Computed values

Within PBEsol, substitutional chlorine on the fluorine site (Cl_F) (next to 1 Mn and 1 Ti) in Ti2MnF9 (P-3m1) (1 in 27) is found to have a substitution energy of 2.5 eV.